DFT results

With r2SCAN ΔSCF on HSE06 geometries, we obtain for a Si atom (bonded to 1 N at 1.82 Å and 3 Si at 2.37 to 2.42 Å; bonded to the added N; 2.0 Å into the Si from the interface) at a Si dangling bond (backed by three Si, a centre of the Pb family) with N in place of the Si (charge 0; 1.1 Å into the Si from the interface) in a stack of structural model 3 of SiO2 on (001)-oriented Si (remark: atoms' shifts narrowly missed their lab check; one small model of the interface; the frozen core made Si's shifts 12% too large in test molecules) a Si 2p core-level shift relative to the mean binding energy inside defect-free Si of 0.81 eV.